First-principles data

BEEF-vdW + harmonic transition-state theory on rescaled rev-vdW-DF2 geometries and vibrations gives outward migration of hydrogen at Mo(100) (most weakly bound H of a 10.1 atoms/nm² adlayer (8 per cell), others left on the surface, from its most stable site ≤2.15 Å deep to the most stable surface site, no tunneling) (remark: not checked against measurements; the saddle leads to a state with another adatom moved; almost no barrier, so only a formal rate) a log₁₀(k/s⁻¹) at 200 °C of 13.0, a log₁₀(k/s⁻¹) at 300 °C of 13.1 and a log₁₀(k/s⁻¹) at 400 °C of 13.1.